First-principles data

Within HSE06 ΔSCF on r2SCAN+rVV10 geometries, a surface Hf atom (bonded to 5 O, and to F of the adsorbate; 0.9 Å below the adsorbate-free surface's top heavy atom; one of 3 alike) beside reacted ClF3 (split into ClF (on O) and 2 × F (on Hf)) on bare m-HfO2(001) surface (coverage 0.95 per nm²) (remark: its lab check passed, but had no case like this; the surface is metastable, as it has a lower form; other products may be lower; less sure for a transition metal in a compound) is found to have a ΔEB(Hf 4f7/2) relative to the substrate line of 0.18 eV.